First-principles data

* zirconium thallium carbide MAX phase, under biaxial strain of +3% in the (11-20) plane: PBEsol (remark: doubtful) strain energy per atom 25.23 meV atom⁻¹
* cubic yttrium oxide, under biaxial strain of -3% in the (001) plane, other dimensions fixed: PET-OMAD-S (machine-learned potential) strain energy per atom 28.06 meV atom⁻¹, ⟨σ∥⟩ (tension positive) -10.89 GPa
* ordered W0.125Mo0.875N in P3m1, under biaxial strain of +1% in the (0001) plane: MACE-MPA-0 (machine-learned potential) strain energy per atom 3.216 meV atom⁻¹, ⟨σ∥⟩ (tension positive) 5.034 GPa
* CdSnS3, ultrathin sheet, -0.75% equibiaxial in-plane strain: PET-OMAD-S (machine-learned potential) strain energy per atom 0.747 meV atom⁻¹, mean in-plane 2D stress (positive = tensile) -0.637 N/m